Formula; Space group; Case; Method; Remark; Result
ruthenium; P63/mmc; cleavage along a (0001) plane decorated with H interstitials, 3.95 H atoms/nm² (1 per 4 primitive surface cells), charge-neutral supercell, cleaved between atomic layers 2.13 Å apart; PBEsol on rescaled r2SCAN geometries; -; "relaxed ΔW_sep per H atom (bulk-to-surface E_seg, negative if embrittling) -0.95 eV; relative change in relaxed cleavage energy compared with the pristine crystal -9.9 %"
alumina; R-3c; cleavage along a (01-12) plane decorated with H interstitials, corundum phase, H areal density 8.2 nm⁻² or 2 per in-plane primitive cell, neutral supercell, cut across a 1.35 Å interlayer spacing, O termination on both sides; DFT-r2SCAN; "not checked against measurements; may depend on the slab's thickness"; "relaxed ΔW_sep per H atom (bulk-to-surface E_seg, negative if embrittling) -1.72 eV; relative change in relaxed cleavage energy compared with the pristine crystal -57.5 %; ideal work of separation to form two relaxed surfaces 1.673 J m⁻²"
germanium; Fd-3m; cleavage along a (111) plane decorated with H interstitials, hydrogen sheet concentration 14.31/nm², equivalent to 2 in each primitive planar cell, neutral supercell, split at an interlayer distance of 2.46 Å; HSE06 on r2SCAN geometries; "not checked against measurements; the guests by themselves already part the crystal"; "relaxed ΔW_sep per H atom (bulk-to-surface E_seg, negative if embrittling) -1.09 eV; relative change in relaxed cleavage energy compared with the pristine crystal -99.9 %; ideal work of separation to form two relaxed surfaces 0.003 J m⁻²"
copper; Fm-3m; cleavage along a (111) plane decorated with H interstitials, 6.03 H atoms/nm² (1 per 3 primitive surface cells), charge-neutral supercell, cleaved between atomic layers 2.06 Å apart; RPBE on rescaled r2SCAN geometries; -; "relaxed ΔW_sep per H atom (bulk-to-surface E_seg, negative if embrittling) -0.63 eV; relative change in relaxed cleavage energy compared with the pristine crystal -25.9 %"
cobalt; P63/mmc; cleavage along a (0001) plane decorated with H interstitials, 6.37 H atoms/nm² (1 per 3 primitive surface cells), charge-neutral supercell, cleaved between atomic layers 1.98 Å apart; r2SCAN+rVV10 on rescaled PBEsol geometries; -; "relaxed ΔW_sep per H atom (bulk-to-surface E_seg, negative if embrittling) -0.72 eV; relative change in relaxed cleavage energy compared with the pristine crystal -14.3 %"
silicon; Fd-3m; cleavage along a (111) plane decorated with H interstitials, 3.9 H atoms/nm² (1 per 2 primitive surface cells), charge-neutral supercell, cleaved between atomic layers 2.36 Å apart; r2SCAN+rVV10 on r2SCAN geometries; "not checked against measurements; may depend on the slab's thickness; less certain, as the guest may lift the face's reconstruction"; "relaxed ΔW_sep per H atom (bulk-to-surface E_seg, negative if embrittling) -2.67 eV; relative change in relaxed cleavage energy compared with the pristine crystal -50.6 %; ideal work of separation to form two relaxed surfaces 1.63 J m⁻²"
aluminum; Fm-3m; cleavage along a (111) plane decorated with H interstitials, hydrogen sheet concentration 29.04/nm², equivalent to 2 in each primitive planar cell, neutral supercell, split at an interlayer distance of 2.30 Å; RPBE on rescaled r2SCAN geometries; the guests by themselves already part the crystal; "relaxed ΔW_sep per H atom (bulk-to-surface E_seg, negative if embrittling) -0.61 eV; relative change in relaxed cleavage energy compared with the pristine crystal -180.3 %"
SiC; P63mc; cleavage through a sheet of interstitial H in the (0001) plane, 4H polytype, 12.2 H per nm² or 1 per primitive cell of the plane, neutral cell, cut between atomic planes 1.89 Å apart, with Si outermost on one side and C on the other; HSE06 on r2SCAN geometries; "not checked against measurements; may depend on the slab's thickness; the guests by themselves already part the crystal"; "relaxed ΔW_sep per H atom (bulk-to-surface E_seg, negative if embrittling) -3.65 eV; relative change in relaxed cleavage energy compared with the pristine crystal -98.8 %; ideal work of separation to form two relaxed surfaces 0.090 J m⁻²"